formula & space group & method & static permittivity behind the polarons & mean energy of the longitudinal polar phonons [meV] \\
\hline
Li2Ge2S5 & Imm2, no. 44 & r²SCAN+rVV10 & 7.2 & 45 \\